formula & system & functional & remark & E$_{act}$ (adsorbed reactants → TS) [eV] & saddle-point energy relative to the separated-reactant asymptote [eV] & reverse barrier height (from an intermediate state) [eV] & overall reaction barrier, taken as the greatest climb from any state to one after it [eV] \\
\hline
SiO$_{2}$ (amorphous, F coverage 4.1 nm⁻²) & etch step (*O)3SiF + CH3F(g) → (*O)2SiF2 + *OCH3 (CH3F breaking the Si-O back bond), Si site with initial bond lengths Si-F 1.56 Å and Si-O 1.61, 1.62, 1.64 Å, breaking the 1.61 Å bond, 1.45 nm² cell & rev-vdW-DF2//r2SCAN+rVV10 & r2SCAN+rVV10 missed its lab check on barriers; one patch of a glass that a learned potential made; one site of one small amorphous model; other bonds change too; the surface is metastable, as it has a lower form & 2.52 & 2.21 & 1.60 & 2.52 \\